Calculated properties

When PdNiGe2(100) surface in Pmn21 (5.3 Å thick film) is calculated with DFT-LDA, the electronic DOS in a window of about ±0.2 eV centered on the Fermi energy is 0.437 states/eV per atom.